Computed values

When Zn6SSe2Te3 in Aem2 is calculated with PBEsol, the isotropic aggregate VP is 4.147 km s⁻¹, the polycrystalline shear wave velocity is 2.212 km s⁻¹ and the Debye temperature (elastic) is 253.4 K. We ran PBEsol on ThRhSb in F-43m and found that its c44 is 37.08 GPa, its VRH Poisson's ratio is 0.332, its isotropic aggregate VP is 4.264 km s⁻¹, its polycrystalline shear wave velocity is 2.139 km s⁻¹ and its Debye temperature (elastic) is 246.2 K. We ran PBEsol on FeCoSi in Pnma, no. 62 (remark: doubtful: the run may have ended in a false, metastable or unconverged electronic or spin state) and found that its longest Si–neighbour distance in the first coordination sphere is 2.529 angstrom. When NiAs-type CrS (on the lattice of NbS) is calculated with r2SCAN+SOC, the DOS within ~0.2 eV of EF is 0.494 states/eV per atom, the largest single-site spin moment (m_max) is 3.743 μ_B and the maximum absolute m_orb over all atomic sites is 0.017 μ_B. As measured, unstrained CrS (C2/c) has an ordered moment of 3.4 μB (for Cr, 77 K). We ran r2SCAN on YAuPd4 in F-43m, no. 216 and found that its compression modulus is 148 GPa. We ran r2SCAN on KC2N2I in C2/m, no. 12 (-1% uniaxial strain along [010]) and found that its cell volume per atom is 25 Å³ per atom. When Y2Rh5P2 in P4/mmm is calculated with r2SCAN, the cell length a is 4.076 angstrom, the c-axis lattice parameter is 8.682 angstrom, the calculated density is 8.681 g/cm3 and the mean nearest-neighbour distance is 2.495 angstrom. We ran PBEsol on Na4SO5 in I4 (remark: doubtful: the cell is unstable against strain in DFT) and found that its c11 is -21.96 GPa, its c12 is 101.5 GPa, its c13 is 35.32 GPa, its c33 is 82.19 GPa and its c44 is 38.44 GPa.